Crystal	Symmetry	Case	Method	Remark	Result
monoclinic Cu3Al5	P2/m	-	HSE06	-	volume 14 Å³/atom
Li2AgSn	F-43m	-	PET-OMAD-S (machine-learned potential)	-	formation energy -0.4 eV/atom
half-Heusler ZrNiGe	-	(001) biaxial strain, ε_∥ = +3%, ε_⊥ = 0	PET-OMat-S (machine-learned potential)	without LO-TO splitting	highest zone-center phonon 225 cm-1
orthorhombic calcium trisulfide	Aea2	(001) in-plane biaxial strain of -2.25%	r2SCAN	-	lattice constant a 6.570 Å; lattice constant b 7.614 Å; lattice constant c 7.020 Å; density 2.577 g/cm³; mean distance to the nearest neighbour 2.265 Å; shortest distance from S to its first shell of neighbours 2.072 Å